Simulation summary

Crystal & Space group & Functional & Calculated least direct gap [eV] \\
\hline
CsLi$_{2}$Cl$_{3}$ & I4/mmm, tetragonal & PBE & 5.45 \\